Computed values

V_O + N near the interface of a-HfO₂ on a-SiO₂ (0.3 Å into the amorphous HfO2 from interface 1) was studied in DFT-HSE06 (remark: one site in one model; this method missed its lab check), where its Fermi-contact term A_iso for N-14, atom of highest spin density, q = 0 equals 24.0 MHz. Within r²SCAN on r²SCAN+rVV10 geometries, the reaction Mg-O + NH3 → Mg-NH2 + H-O of one molecule with one Mg-O bond in glassy MgSiO₃ (at one 1.91 Å bond picked for a low transition state, with the attacked Mg bonded to 5 O, and the leaving O to 1 Si and 2 Mg at angles of 88° and 170° to the bond) (remark: barely checked against measurements; a learned potential made the glass; other bonds change too; probably about 0.2 eV too low, to judge by coupled cluster on molecules; the search is unsure in glasses with a metal; the attacked bond doesn't fully break) is found to have a barrier height ΔE‡ relative to the infinitely separated molecule and glass of 0.27 eV. Within LAK on r²SCAN geometries, the nearest metal to an H on metal at interstitial H (charge -1) in amorphous mixed oxide of indium, gallium and zinc in the atomic proportions 1:3:6 (remark: such values missed their lab check; a learned potential made the glass; some sites include a lasting rearrangement of the glass; most sites probably have a lower form) is found to have an average absolute value of e²qQ/h (C_Q) for ⁷¹Ga at 8 such sites occupied by gallium of 19.1 MHz, a smallest absolute ⁷¹Ga NQCC (C_Q) across 8 sites where that atom is Ga of 12.9 MHz, a largest magnitude of the ⁷¹Ga quadrupole coupling constant C_Q over 8 sites where the metal is Ga of 23.5 MHz and a SD (1σ) of absolute ⁷¹Ga C_Q values (8 Ga sites) of 4.3 MHz. Within HSE06 (partly with r²SCAN force constants) + T-matrix and Boltzmann transport, W in an interstitial position in c-BN (neutral, 1e20 defects/cm³) (remark: the same calculation in r2SCAN missed its lab check; from a small supercell, whose images affect the defect strongly) is found to have a mode-averaged phonon-defect scattering rate at ν = 3 THz of 13 ns⁻¹, a mode-averaged phonon-defect scattering rate at ν = 4 THz of 110 ns⁻¹, a mode-averaged phonon-defect scattering rate at ν = 6 THz of 730 ns⁻¹, a mode-averaged phonon-defect scattering rate at ν = 8 THz of 380 ns⁻¹, a mode-averaged phonon-defect scattering rate at ν = 12 THz of 360 ns⁻¹ and a mode-averaged phonon-defect scattering rate at ν = 16 THz of 290 ns⁻¹.